DFT results

HSE06 hybrid DFT predicts that LaRuSn₃(1 0 0) (space group I4mm, No. 107) (9.5 Å thick film) has a calculated band-gap energy of 0.00 eV. As measured, bulk LaRuSn3 (Pr3Rh4Sn13 type, Pm-3n) has a band gap of 0 eV (a metal, no gap).
TASK predicts that BaPt₂As₂ (space group I4/mmm, No. 139) has a density of states within about 0.4 eV of the Fermi energy of 0.366 states/eV per atom.
r2SCAN+SOC gives PtTe5 (space group Cmmm) a density of states within about 0.2 eV of the Fermi energy of 0.274 states/eV per atom.
rVV10 predicts that ordered TiSnS₀.₅Se₃.₅ (space group P1, No. 1) has an a of 6.715 Å, a lattice parameter b of 7.003 Å and a c-axis lattice parameter of 7.003 Å.
HSE06 hybrid DFT gives SnGe₂SeTe₂(0 1 0) (space group Cm, No. 8) (4.2 Å thick film) a calculated minimum vertical band gap of 1.254 eV.
MACE-MPA-0 (machine-learned potential) predicts that PdAu₅InSb (space group Amm2, No. 38) has a mean atomic volume of 19.0 Å^3/atom.
HSE06 hybrid DFT gives an Al-for-W substitution (Al_W) in 2H-WTe₂ (sublattice concentration 1/8) (remark: doubtful) a M_tot per cell of 0.000 μB and a largest local spin magnetic moment μ_spin of 0.000 μB.
DFT-LDA predicts that MgCoAs(0 1 0) (space group Pnma, No. 62) (7.9 Å thick film) has a density of states within about 0.2 eV of the Fermi energy of 0.695 states/eV per atom.